Computed values

## freestanding ZrO2 membrane with (010) faces and 6 cation layers, derived from the monoclinic P21/c polymorph, with 1 NH3 taken up on each face per 27 Å² cell
PBEsol on r²SCAN+rVV10 geometries results
remark: not checked against measurements
surface formation energy (mean of both faces, relative to the crystal and free NH3 at 0 K): 0.90 J m-2
energy with respect to the bulk monoclinic (P21/c) phase and isolated NH3 at 0 K: 251.3 meV per cation
mean NH3 uptake energy per molecule, relative to the adsorbate-free film (negative if downhill): -0.719 eV

## antipolar Pbca Hf0.5Zr0.5O2 (011) slab in vacuum (7 cation layers), indexed on a 10.0 × 5.2 × 5.1 Å cell, Hf and Zr in alternate planes, bare
r²SCAN+rVV10 results
remark: not checked against measurements
surface formation energy (mean of both faces): 2.06 J m-2
E_rel (reference: bulk monoclinic P21/c): 690.7 meV per cation
energy of the parent bulk crystal relative to the bulk monoclinic (P21/c) phase: 21.6 meV per cation
absolute vacuum-level difference between the two surfaces: 0.04 eV

## freestanding HfO2 membrane with (001) faces and 6 cation layers, derived from the monoclinic P21/c polymorph, bare
PBEsol on r²SCAN+rVV10 geometries results
remark: not checked against measurements
surface formation energy (mean of both faces): 1.70 J m-2
E_rel (reference: bulk monoclinic P21/c): 466.0 meV per cation
absolute vacuum-level difference between the two surfaces: 0.00 eV